Calculated properties

Crystal, Space group, Case, Method, Remark, Conduction band minimum below the vacuum level [eV]
LiSr4B3N6 (100), Im-3m, "top layer a half layer of Sr, then N, from the bulk band edges", r²SCAN, "The ionisation energy lies outside the usual range, so it may be wrong", -1.0
ordered Ba0.25Sr0.75O (210), Pm-3m, "top layer BaO (out of BaSrO2), then Sr2O2, from the bulk band edges", r²SCAN, -, -0.1
SnB4S7, Pmn21, "(210) surface, ending in S over BS and S, from the bulk band edges", r²SCAN, -, 3.4
Sc2CrF8 (221), C2/m, "top layer F (out of ScF), then CrF (out of CrF2) and 2 F, from the bulk band edges", HSE06, -, 2.0
LuCu2O4 (110), I41/a, "top layer O, then Lu, from the bulk band edges", r²SCAN, -, 5.2
ordered Hg0.25Cd0.75Se (110), P-43m, "top layer Cd2Se2, then HgCdSe2, from the bulk band edges", HSE06, -, 5.0
ordered CdSiAs0.5P1.5 (11-1), C2, "top layer P, then CdSi, from the bulk band edges", r²SCAN, -, 3.9
Cu2Ga2TeSe3, C2, "(110) surface, ending in Se over Ga and Se, from the bulk band edges", HSE06, -, 4.3
Ag2O3, Fdd2, "(111) surface, ending in O over AgO, from the bulk band edges", HSE06, -, 6.2
BaLaBS4, P21/m, "(001) surface, ending in Ba over S, from the bulk band edges", r²SCAN, -, 1.1
Sc2TiO5 (100), Cmc21, "top layer Sc2TiO5, then Sc2TiO5, from the bulk band edges", HSE06, -, 2.2
K2In2B2P4O16(OH)2, P-1, "(011) surface, ending in O over K, from the bulk band edges", r²SCAN, -, 2.1